| formula | space group | case | theory | theoretical energy band gap [eV] | observed |
|---|---|---|---|---|---|
| Ba<sub>2</sub>B<sub>6</sub>O<sub>9</sub>(OH)<sub>4</sub> | P2<sub>1</sub>, No. 4 | on the r2SCAN structure | B3LYP | 7.55 | - |
| lithium metasilicate (Li<sub>2</sub>SiO<sub>3</sub>) | Cmc2<sub>1</sub>, No. 36 | on the r2SCAN structure | QSGW | 10.65 | - |
| beta-NaFeO2-type lithium thioindate | - | on the r2SCAN structure | QSGW with the vertex | 4.09 | band gap = 3.56 eV (298 K) |
| bismuth thiophosphate (BiPS<sub>4</sub>) | Ibca, No. 73 | on the r2SCAN+rVV10 structure | an optimally tuned hybrid with spin-orbit coupling | 2.09 | - |